Simulation summary

| Compound | Space group | System | Functional | Remark | Result |
|---|---|---|---|---|---|
| the reaction RhCl(PF3)2(g) + 1/6 Al(CH3)3(g) → Rh(s) + 1/6 AlCl3(g) + 2 PF3(g) + 1/2 CH3Cl(g) | - | - | r2SCAN+rVV10//rev-vdW-DF2 | this method missed its lab check, putting depositions too far uphill | reaction energy without zero-point or thermal corrections -0.05 eV; thermodynamic driving force as ΔG of reaction at 200 °C, each gas at 1 bar -1.13 eV; thermodynamic driving force as ΔG of reaction at 300 °C, each gas at 1 bar -1.33 eV; thermodynamic driving force as ΔG of reaction at 400 °C, each gas at 1 bar -1.53 eV |
| MoOI(a) → MoO(a) + I(a) on the Si-terminated (110) face of Mo3Si | - | - | optB88-vdW//rev-vdW-DF2 | the same calculation in rev-vdW-DF2 missed its lab check | activation energy from the adsorbed reactant 0.57 eV |
| clean W(110) | - | bis(cyclopentadienyl)dimethylhafnium adsorbed on a full inhibitor layer of 3-hexyne (bound by hexyne → C6H9* + ½ H2; 3.4 per nm²), less one molecule per cell,, cell footprint 1.48 nm², gas pressure set to 10 Pa | transition-state theory on optB88-vdW//r2SCAN+rVV10 | not checked against measurements; with estimated vibrations | log10 of the equilibrium fractional coverage by the intact molecule at 250 °C, ignoring reactions -5.7 |
| otherwise H-covered Si(001)-2×1 | - | reaction GeCl2(g) → GeCl2* (addition to dangling bonds; the Ge atom bridges the two sites) at the two atoms of one dimer (bare Ge and bare Ge), 2.36 nm² cell | HSE06-D3(BJ)//r2SCAN+rVV10 with a ωB97M-V cluster correction | not checked against measurements | energy change on going from the separated reactants to the product -1.32 eV |
| reaction Co(iPr-dad)2(g) + Si2Cl6(g) → CoSi(s) + 4 CH3CHCH2(g) + SiCl2(g) + 4 HCN(g) + 4 HCl(g) | - | iPr-dad: 1,4-diisopropyl-1,4-diazabutadiene | ωB97M(2) with measured sublimation enthalpies and rev-vdW-DF2's formation energy of the solid | the same calculation in ωB97M-V missed its lab check | change in enthalpy on reaction, ΔH, at 298 K 9.77 eV |
| reaction Co(CH2CHCH2)(CO)3(g) + 2 Al(CH3)2Cl(g) → CoAl(s) + Al(CH3)Cl2(g) + CH3CHCH2(g) + 3/2 C2H4(g) + 3 CO(g) + H2(g) | - | - | RPBE//rev-vdW-DF2 | this method missed its lab check, putting depositions too far uphill | reaction energy without zero-point or thermal corrections 2.17 eV; thermodynamic driving force as ΔG of reaction at 200 °C, each gas at 1 bar -0.81 eV; thermodynamic driving force as ΔG of reaction at 300 °C, each gas at 1 bar -1.36 eV; thermodynamic driving force as ΔG of reaction at 400 °C, each gas at 1 bar -1.90 eV |
| amorphous HfO2 with 6.7 OH per nm² | - | band of the bend of OH bonded to Hf (mixed with the bend of OH bonded to two Hf; the higher in wavenumber of 2 such; one mode per cell), 1.2 nm² cell | r2SCAN+rVV10 | one small patch, and a learned potential made the glass | share of the assigned vibration in the band 58 % |
| reaction CH3C(CH)C(CH)CH3* + O* → CH3C(C)C(CH)CH3* + OH* on the Ru(10-11) surface | - | - | harmonic transition-state theory on r2SCAN+rVV10//rev-vdW-DF2 | the same calculation in rev-vdW-DF2 missed its lab check on barriers | log10 of the forward rate coefficient in s⁻¹ per surface site at 200 °C, for unit coverages of the reactants -0.1; log10 of the forward rate coefficient in s⁻¹ per surface site at 300 °C, for unit coverages of the reactants 2.3; log10 of the forward rate coefficient in s⁻¹ per surface site at 400 °C, for unit coverages of the reactants 4.0; 300 °C reverse rate constant per site at unit coverages, log10(k/s⁻¹) 1.1 |
| cleavage of cyclo[CH(SiH)CHCHCHCH]* to give C5H5* and SiH* over Si-terminated IrSi(011) (unit cell with b < a < c) | - | - | rev-vdW-DF2 | not checked against measurements | reaction energy with each species adsorbed separately 0.38 eV |
| pair of neutral Kr and Bi atoms in vacuum | - | lowest-energy electronic solution found, vs. two non-interacting atoms | scalar-relativistic CCSD(T) | not checked against measurements; lacks spin-orbit coupling, which matters here | interaction energy ΔE_int at 3 Å 0.614 eV; interaction energy ΔE_int at 3.25 Å 0.285 eV; interaction energy ΔE_int at 3.5 Å 0.122 eV; interaction energy ΔE_int at 3.75 Å 0.044 eV |
| complex of two neighboring O_S defects, one in each S plane, in free-standing single-layer 2H-MoS2 | - | - | r2SCAN+rVV10 | not checked against measurements | E_bind for neutral pair from neutral constituents (isolated defects minus complex) 0.15 eV |
| a-InGaZnO4 at a low density of 4.75 g/cm³ | - | O atom (bonded to 1 Ga and 3 Zn; 3.69 Å from the defect) at interstitial H (charge -1; as a hydroxyl; nearest metals Zn at 2.4 Å, Zn at 2.4 Å, Zn at 2.5 Å, Zn at 2.5 Å and Ga at 2.6 Å) | r2SCAN | not checked against measurements; a learned potential made the glass; it may ionize in a larger cell; metals trap two of the electrons, and in HSE06 such forms are almost never as stable as charge +1; without the cell's charged background, about 0.2 eV higher per unit of positive charge; with the core hole its sign may differ | initial-state chemical shift of the O 1s binding energy from its mean in the defect-free film 0.29 eV; ΔEB(O 1s, initial state) with respect to the same site in the defect-free cell -0.08 eV |
| cubic CsHgCl3 | - | r²SCAN geometry | r2SCAN + Boltzmann transport with a constant relaxation time | this method missed its lab check on Hall coefficients for a constant mean free path; without dispersion, so weakly bound layers or chains may lie too far apart; its Fermi surface is small, so slight doping could change this greatly; it has a gap, or nearly one, in some functional, so may be no metal; may not be converged | ordinary RH (295 K, B → 0) -1430 ×10⁻¹⁰ m³/C |
| VC (vanadium monocarbide) | Fm-3m | H diffusing interstitially, quantum tunnelling not included | r2SCAN + harmonic transition-state theory | not checked against measurements; run without spin, though r2SCAN would give the crystal moments; most of the impurity would be trapped at vacancies, so a measured diffusivity would be lower | log10 diffusivity (m²/s, T = 100 °C) -10.5; log10 diffusivity (m²/s, T = 400 °C) -8.6; log10 diffusivity (m²/s, T = 800 °C) -7.7; diffusion activation energy Q (from the slope of the Arrhenius plot at 400 °C) 0.31 eV; log10 D0 (D0 in m²/s, T = 400 °C) -6.3 |
| amorphous Si3N4 with 4.3×10¹⁴ cm⁻² NH2 and 4.3×10¹⁴ cm⁻² NH | - | MoF6 adsorbed on a full inhibitor layer of acetic acid (bound by AcOH + NH2* → C2H3O2* + NH3; 4.3 per nm²), less one molecule per cell,, A = 1.16 nm² per cell | rev-vdW-DF2//r2SCAN+rVV10 | not checked against measurements; one patch of a glass that a learned potential made; the slab has a lower form | molecular adsorption energy (negative if bound) -0.53 eV |
| tetragonal (P42/nmc) ZrO2 with Ga on 6.25% of the cation sites and Ta on 6.25% of the cation sites | - | stress-free, one quasi-random Zr28Ga2Ta2O64 cell | PBEsol | the same calculation in r2SCAN+rVV10 missed its lab check | total energy difference with respect to the polar Pca2_1 polymorph 4.4 meV per formula unit |
| gas-phase DEA channel SnCl2(OH)2 + e⁻ → SnCl2(OH)⁻ + OH | - | - | PBE0-D3(BJ)//ωB97X-D3(BJ) | not checked against measurements | thermodynamic threshold energy at 0 K -0.21 eV |
| amorphous In2O3 | - | O atom (bonded to 4 In; to 3 In without the defect; 2.95 Å from the defect) at an O vacancy holding one H (charge +1; as H on metal; the missing O was bonded to 3 In; nearest metals In at 2.2 Å, In at 2.2 Å, In at 2.3 Å, In at 3.8 Å and In at 3.8 Å) | LAK on r2SCAN geometries | such values missed their lab check; a learned potential made the glass | ¹⁷O quadrupolar coupling constant C_Q -3.40 MHz |
| pair of neutral Rb and Ru atoms in vacuum | - | pair potential normalized to the Coulomb repulsion of the bare nuclei, lowest electronic state obtained | scalar-relativistic r2SCAN | not checked against measurements | screening function φ(1.3 Å) 0.00270; screening function φ(1.4 Å) 0.00186; screening function φ(1.5 Å) 0.00125; screening function φ(1.6 Å) 0.000819; screening function φ(1.8 Å) 0.000314; screening function φ(2 Å) 0.000102 |
| gaseous [BEtCl2]2 | - | - | PBE0-D3(BJ) | - | permanent electric dipole moment 0.01 D; E_HOMO -8.83 eV; computed ε_LUMO − ε_HOMO 7.47 eV; ZPE 379.4 kJ/mol; standard molar entropy at 298 K 513 J/(mol K); harmonic vibrational frequency of the most intense IR band 915 cm^-1 |
| gaseous InMe2(OCH2CF3)⁻ | - | doublet, anion of: dimethyl(2,2,2-trifluoroethoxo)indium | ωB97X-D3(BJ) | - | Hirshfeld atomic charge of In 0.21 e; minimum Hirshfeld partial charge on any one CH3 ligand -0.33 e; most positive methyl ligand charge (Hirshfeld) -0.32 e; Hirshfeld charge on the 2,2,2-trifluoroethoxo ligand -0.56 e; Hirshfeld spin density on In 0.72; Hirshfeld spin density on each methyl ligand 0.11 |
| atomic fluorine on the bare Re(0001) surface | - | surface coverage 0.95 /nm² | vdW-DF2 | - | shortest interfacial F-Re bond, adsorbate F to substrate Re 2.29 Å |
| isolated Cu adatom at the A-type step (square microfacet) of Al(111) | - | - | r2SCAN+rVV10 | this method missed its lab check on barriers | diffusion barrier for hops on the terrace above the step 0.043 eV; activation energy for adatom hopping along the foot of the step 0.613 eV; descent saddle-point energy for the hop mechanism, relative to the upper-edge adsorption site 0.361 eV; ΔEES for the hopping mechanism, ETS(descent) − ETS(terrace) 0.238 eV; downhill exchange barrier at the step, from the upper edge 0.004 eV; Ehrlich-Schwoebel (ES) barrier, exchange mechanism, as descent saddle minus terrace saddle -0.119 eV |
| Ga-Zn-O in the amorphous phase (Ga:Zn at. ratio 1:5) | - | O vacancy (charge +1; the missing O was bonded to 1 Ga and 2 Zn; nearest metals Ga at 1.8 Å, Zn at 1.9 Å, Zn at 2.0 Å, Zn at 3.2 Å and Ga at 3.2 Å) | r2SCAN | not checked against measurements; a learned potential made the glass; this form is never the stable one in HSE06 | overall ESR hyperfine broadening from In, Ga and H nuclei (standard deviation σ) 21.2 mT; residual In, Ga and H hyperfine-induced ESR width without the dominant nucleus (SD of the full spectrum about its centre) 1.6 mT; spin participation ratio (as a fraction of a cell of about 150 atoms) 0.082 |
| cluster of 5 Al atoms on the bare InP(110) surface | - | lowest-energy flat-lying configuration | r2SCAN+rVV10 | may include a change of the surface itself; the flat form isn't level | d_min(Al-Al) in the cluster 2.55 Å; d_min to surface P 2.40 Å; net spin magnetisation of the cluster by Hirshfeld partitioning 0.3 μB; cluster adhesion energy referenced to the unrelaxed gas-phase cluster in its supported shape (positive means bound) 8.50 eV |
| gas-phase dissociative electron attachment e⁻ + InH3(OMe2) → InH2(OMe2)⁻ (as loosely held pieces) + H | - | - | r2SCAN-D4//ωB97X-D3(BJ) | not checked against measurements | thermodynamic threshold energy at 0 K 1.98 eV |
| HF-mediated Si–O bond scission in the SiO2 model cluster Si(OSiH3)2(OH)-OSiH3 in water | - | 1 M etchant, 3 more waters treated explicitly, associative channel | r2SCAN-D4/SMD//B3LYP-D4 | this method missed its lab check | overall free-energy barrier ΔG‡ (25 °C, largest climb from the reactants or any earlier minimum) 52.1 kJ/mol; log10 k (Eyring, per bond, k in s⁻¹, 25 °C, 1 M etchant) 3.7 |
| NiCl2 (10-14) | - | reaction Ni(THF)* + THF(g) → Ni(THF)2* at a top Ni atom (originally bonded to 5 Cl), surface area of 1.44 nm² per cell | HSE06-D3(BJ)//r2SCAN+rVV10 | not checked against measurements | reaction energy for uptake of the ligand 0.08 eV |
| bare, unpassivated NiSi(010) (space group No. 62, Pnma setting, b shortest) | - | Si atom (in CH3Cl2Si; bonded to C and 2 Cl, and to Si of the surface) of reacted SiMeCl3 (split into CH3Cl2Si (on Ni and Si) and Cl (on Si)), at a coverage of 0.89/nm² | RPBE ΔSCF on r2SCAN+rVV10 geometries | not checked against measurements; the thin slab distorts; the surface is metastable, as it has a lower form; other products may be lower | core-level Si 2p3/2 binding-energy shift (relative to Si bonded to C and 3 Cl in gaseous SiMeCl3, after adding the adsorbate-free surface's work function) -3.09 eV |
| one Cr atom on suspended single-layer 1T-TiS2 with a closest-spaced pair of V_S, one per face | - | - | RPBE on r2SCAN+rVV10 geometries | the same calculation in r2SCAN+rVV10 missed its lab check; includes a lasting relaxation of the sheet; the empty opening is metastable; a lower state that displaces an atom of the sheet isn't counted; a site away from the opening is lower | E_ads at the most favorable site, referenced to the isolated atom, positive for binding 2.65 eV; energy at the most stable site relative to an adatom on the pristine sheet 0.24 eV |
| Mn at the fcc Ir Σ7 (321)[-111] symmetric tilt GB | - | 0.83 nm² per solute atom | RPBE | only its sign in r2SCAN was checked against measurements | Δ(2γ_int) per solute atom in the Rice-Wang model, solute at its most stable site on either fracture surface (negative = embrittling) -0.58 eV |
| IrAl | Pm-3m | (210)-oriented surface, outer planes as cut: Al/Ir/Al/Ir at depths of 0.0/0.7/1.3/2.0 Å | optB88-vdW//rev-vdW-DF2 | not checked against measurements | work function Φ 4.31 eV |